Calculated properties

OH-terminated amorphous Al₂O₃ (7.2 OH nm⁻²), reaction O-H* + SiHCl3 → O-SiHCl2* + HCl, 1.11 nm² of surface per supercell / r²SCAN+rVV10 (remark: this method missed its lab check on barriers; one patch of a glass that a learned potential made; other bonds change too; the slab has a lower form) / transition-state energy (relative to the separated reactants) -0.91 eV
OH-terminated amorphous SiO₂ (4.1 OH nm⁻²), reaction [C4H11O2Si]* + Ru(tmm)(CO)3 → [C4H11O2Si]Ru(tmm)(CO)2* + CO (Ru(tmm)(CO)3 = tricarbonyl(trimethylenemethane)ruthenium) at a full inhibitor layer of butyltrihydroxysilane (bound by Si(nBu)(OH)3 + H* → SiC4H11O2* + H2O; 2.8 per nm²), less one molecule per cell,, 1.45 nm² of surface per supercell / optB88-vdW//r²SCAN+rVV10 (remark: not checked against measurements; from a constrained structure, not a true saddle; one patch of a glass that a learned potential made; the slab has a lower form) / transition-state energy (relative to the separated reactants) 0.88 eV / activation barrier (from the adsorbed state) 1.79 eV
clean W(110), reaction Ru(C6H6)(chd) → C12H13Ru* + H* (by C-H scission; Ru(C6H6)(chd) = (benzene)(1,3-cyclohexadiene)ruthenium), 1.13 nm² of surface per supercell / r²SCAN+rVV10 (remark: this method missed its lab check on barriers) / transition-state energy (relative to the separated reactants) -4.16 eV
hydroxylated m-ZrO₂(-111) with 4.5 bridging OH/nm², reaction HfCp2Cl2 → Hf(C5H5)2Cl* + Cl* (HfCp2Cl2 = dichlorobis(cyclopentadienyl)hafnium), 1.33 nm² of surface per supercell / ωB97M-V//r²SCAN+rVV10 (remark: r2SCAN+rVV10 missed its lab check on barriers) / transition-state energy (relative to the separated reactants) -1.71 eV